near-interface arsenic vacancy at the Al2O3/In0.5Ga0.5As(001) interface with cation termination, cation-terminated In0.5Ga0.5As(001)/Al2O3, lower face, interface 2, 1.9 Å inside the In0.5Ga0.5As, 2 Ga + 2 In site coordination by DFT-HSE06 (remark: one site in one model; a metastable level; the defect moves or rebonds away from this site; this method missed its lab check) → vertical level above valence band of In0.5Ga0.5As (charge +2 to +3) -0.04 eV, relaxation energy after the vertical transition (charge +2 to +3) 0.44 eV, mass-weighted displacement ΔQ between the charge states (+3/+2) 7.3 amu^½ Å